Calculated properties

DD-r2SCAN gives the (Bi_{Si} + C_{Si}) complex in Si (net spin 0 μB at charge +1 and 1 μB at charge 0) (remark: such values missed their lab check) a relaxation energy in charge state +1, from the equilibrium geometry of charge state 0 of 0.33 eV, a dimensionless Huang–Rhys coupling constant S for the defect relaxing in charge state +1 from its charge 0 geometry of 10, an effective phonon energy ħΩ in charge state +1, along the +1/0 configuration coordinate of 32 meV, a relaxation energy in charge state 0, from the equilibrium geometry of charge state +1 of 0.20 eV, a dimensionless Huang–Rhys coupling constant S for the defect relaxing in charge state 0 from its charge +1 geometry of 8.8 and an effective phonon energy ħΩ in charge state 0, along the +1/0 configuration coordinate of 23 meV. DD-r2SCAN gives the (Sc_{Hf} + V_{O}) complex in baddeleyite-type HfO₂ (on the O site with 3 Hf neighbours at a mean 2.08 Å, net spin 0 μB at charge +1 and 1 μB at charge 0, in a metastable form at charge 0) (remark: such values missed their lab check) a relaxation energy in charge state +1, from the equilibrium geometry of charge state 0 of 1.33 eV, a dimensionless Huang–Rhys coupling constant S for the defect relaxing in charge state +1 from its charge 0 geometry of 40, an effective phonon energy ħΩ in charge state +1, along the +1/0 configuration coordinate of 28 meV, a relaxation energy in charge state 0, from the equilibrium geometry of charge state +1 of 1.31 eV, a dimensionless Huang–Rhys coupling constant S for the defect relaxing in charge state 0 from its charge +1 geometry of 38 and an effective phonon energy ħΩ in charge state 0, along the +1/0 configuration coordinate of 29 meV. HSE predicts that the (Si_{C} + Hᵢ) complex in 4H-SiC [No. 186] (on the hexagonal site of C, net spin 0 μB at charge +1 and 1 μB at charge 0, in a metastable form at charge +1) (remark: one charge is never the lowest (negative U); from an extrapolated curve; such values missed their lab check) has a relaxation energy in charge state 0, from the equilibrium geometry of charge state +1 of 1.46 eV.